Within r2SCAN meta-GGA, Mg substituting for Co at the Σ11 (113)[1-10] symmetric tilt grain boundary in fluorite CoSi2 (1.07 solute atoms per nm²) (remark: not checked against measurements) is found to have a segregation energy from the same sort of site in bulk CoSi2 (negative if bound) (most stable site) of -2.44 eV.